r2SCAN predicts that the (001) surface of Nb3WMo2 [Imma] (6.8 Å film) has an avg. NN distance r_NN of 2.747 Å, a distance between the top and bottom atomic planes of the slab of 4.491 Å and a shortest nearest-neighbor distance of 2.728 Å.
r2SCAN predicts that the (100) facet of Ag2CuMg [I4/mmm] (8.0 Å film) has an avg. NN distance r_NN of 2.738 Å, a distance between the top and bottom atomic planes of the slab of 6.193 Å and a shortest nearest-neighbor distance of 2.696 Å.
r2SCAN predicts that the (001) facet of Au2Y [I4/mmm] (8.9 Å film) has an avg. NN distance r_NN of 2.991 Å, a distance between the top and bottom atomic planes of the slab of 7.435 Å and a shortest nearest-neighbor distance of 2.988 Å.
HSE06 gives the (110) facet of cesium hexafluorotitanate(IV) [Fm-3m] (6.4 Å film) an avg. NN distance r_NN of 2.127 Å, a distance between the top and bottom atomic planes of the slab of 5.479 Å and a shortest nearest-neighbor distance of 1.841 Å.